Computed values

formula	space group	system	functional	remark	result
Ba2Sr2P2O	I4/mmm	-	hybrid DFT (HSE06)	-	calculated energy band gap 1.26 eV
Mg₃ZnO₄	Cmmm, no. 65	-2% biaxial strain in the (001) plane	PET-MAD-S 1.6 (machine-learned potential)	-	isotropic average of the lattice thermal conductivity tensor at 300 K 22.63 W/m·K; direction-averaged lattice contribution to the thermal conductivity at 300 K with every element isotopically pure 23.86 W/m·K
ScTlGeF₆	P312, no. 149	-	DFT (PBEsol)	-	volume per atom 18.4 Å³ per atom
SrAg₅	F4̄3m, no. 216	at 2 GPa	HISS	doubtful	density of states within about 0.2 eV of the Fermi energy 0.392 states/eV per atom
LaYGaGe	Amm2, no. 38	-	DFT (r2SCAN)	-	electron-phonon resistivity at 300 K 71.7 μΩ cm
BaSrCuZn	R3m	-	DFT (r2SCAN)	-	c-axis resistivity–mean free path product 22.68 10⁻¹⁶ Ω m²
Mg₃Zn₂S₃Se₂	R3m, no. 160	-2.25% uniaxial strain along [1-100]	DFT (r2SCAN)	-	volume per atom 22.6 Å³ per atom
C₉Si	R3m, no. 160	-	MS-B86bl	doubtful: it includes the strain energy of another functional's geometry	formation energy per atom 0.30 eV/atom
MgRuGa	Cmcm, no. 63	-	HSEsol	without LO-TO splitting	highest phonon wavenumber at q = 0 (without LO–TO splitting) 357 1/cm
Be2Hg2STe3	Pmm2	-	hybrid DFT (HSE06)	-	calculated min. direct gap 0.955 eV
TiSe₃	Cmcm, no. 63	on the lattice of TiS3	MVS	-	calculated energy band gap 0.00 eV
In3GaS4Te2	Cm	-	DFT (r2SCAN)	-	mass per unit volume 4.319 g cm⁻³; mean nearest-neighbor separation 2.452 angstrom; lattice constant a 12.85 angstrom; unit-cell edge length b 7.612 angstrom; c-axis lattice parameter 7.430 angstrom; angle between the a and c axes of the conventional cell 122.4 °